Me-amd adlayer on the Al-terminated (10-11) surface of Ni2Al3, 1.93 nm² cell, Me-amd: N,N'-dimethylacetamidinate | optB88-vdW//rev-vdW-DF2 (remark: not checked against measurements; a forced packing, past saturation) | E_f/adsorbate (mean) at 4.1 per nm², gas references CH4, NH3 and H2: 2.73 eV